{"compound": "amorphous In-Ga-Zn oxide (In:Ga:Zn = 3:1:1)", "system": "O atom (bonded to 2 In and 1 Zn; 3.51 Å from the defect) at an O vacancy (charge 0; the missing O was bonded to 4 In; nearest metals In at 1.8 Å, In at 1.9 Å, In at 2.3 Å, In at 2.8 Å and Zn at 3.8 Å)", "method": "r²SCAN", "remark": "such values missed their lab check; a learned potential made the glass; the structure isn't a minimum in HSE06; includes a lasting rearrangement of the glass", "¹⁷O quadrupole coupling C_Q (eQV_zz/h) [MHz]": 5.68, "EFG asymmetry parameter η": 0.44}
{"compound": "pristine Mo(110)", "system": "band of the antisymmetric Mo-O stretch of O bonded to C and three Mo (mixed with the skeletal bend at Mo bonded to 10 Mo and O; one mode per cell) at the reacting site before the step OMe* + H* → MeOH (earlier: MeOH dissociates at a bond to H), lateral cell size 1.1 nm²", "method": "PBEsol", "average interatomic distance in the bonds that stretch [angstrom]": 2.198}
{"compound": "P-4m2 Si3Ge with 1.9×10²⁰ Bi atoms/cm³ occupying 0.521% of the Si positions", "system": "ordered alloy host, neutral dopants in a periodic supercell, site with 2 Si and 2 Ge neighbors, lattice fixed at undoped r2SCAN values, C2v site", "method": "r²SCAN", "remark": "not checked against measurements; another form is close in energy, and other methods may prefer it", "change in the Fermi level's height above the CBM on including SOC (rigid bands of the undoped host filled with as many electrons) [eV]": 0.000}
{"compound": "GaSb", "space_group": "F-43m", "system": "pulled along [111] under a steady isostatic pressure of 8 GPa, otherwise free to deform, stress and strain zeroed after pressurization", "method": "r²SCAN", "true axial stress σt under 1% tensile strain [GPa]": 1.25, "true axial stress σt under 2.5% tensile strain [GPa]": 3.11, "true axial stress σt under 5% tensile strain [GPa]": 6.21, "true axial stress σt under 7.5% tensile strain [GPa]": 9.14, "true axial stress σt under 10% tensile strain [GPa]": 11.8, "true axial stress σt under 12.5% tensile strain [GPa]": 14.1}
{"compound": "Cu", "space_group": "Fm-3m", "system": "Zr-F pair (Zr on Cu's site and F on Cu's site), supercell of 108 sites, pair 4.24 Å apart on sites 3.57 Å apart, no host atom adjacent to both", "method": "r²SCAN", "remark": "this method missed its lab check on indium's pairs in Cu and Ag; the interaction reaches far, so further shells and periodic images may matter", "binding energy Eb (positive values indicate an attractive interaction) [eV]": -0.103}
{"compound": "GaAlAs2 (P-4m2) with Zn on 3.12% of the Al sites (3.4×10²⁰ cm⁻³)", "system": "ordered alloy, periodic array of neutral dopants, at the undoped r2SCAN lattice, no spin-orbit coupling", "method": "TASK on r2SCAN geometries", "remark": "the same calculation in HSE06 missed its lab check", "calculated ΔEg on doping (host-like band edges) [eV]": -0.048}
{"compound": "the reaction Ti(N(CH3)2)2Cl2* → Ti(CH3NCH2)(N(CH3)2)Cl2* + H* on Al-terminated Al3Ti(110) precovered with 5.0 C2H5 per nm²", "system": "1.4 nm² cell", "method": "optB88-vdW//rev-vdW-DF2", "remark": "the same calculation in rev-vdW-DF2 missed its lab check on clean surfaces' barriers; the barrier may be too high, as the path starts above the reactants' lowest state; the program warned about an electronic state; the layer rearranges into a higher form than its reference, and a lower one may exist; it binds differently on the clean surface", "coverage-induced shift of the transition-state energy from its clean-surface value, both relative to the gas phase [eV]": 2.01}
{"compound": "NO(ads) on C2H5-precovered Ru(0001) with a C2H5 areal density of 4.9 × 10^14 cm⁻²", "system": "simulation cell of 1.02 nm² in the surface plane", "method": "rev-vdW-DF2", "remark": "this method missed its lab check on clean surfaces; the layer has a lower arrangement that the search missed; the search may have missed a lower arrangement of the layer", "adsorption energy E_ads (negative = bound) [eV]": -2.95, "change in adsorption energy relative to the clean surface (positive = weaker binding) [eV]": -0.09}